Computed values

RPBE on r2SCAN+rVV10 geometries predicts that W adatom on free-standing graphene with a divacancy having 4 edge C atoms substituted by O (remark: the same calculation in r2SCAN+rVV10 missed its lab check; a lower state that displaces an atom of the sheet isn't counted) has an E_bind at the most favourable binding site, free-atom reference, positive when bound of 3.18 eV and a relative energy of the deepest site (zero: adatom on pristine sheet) of -3.12 eV.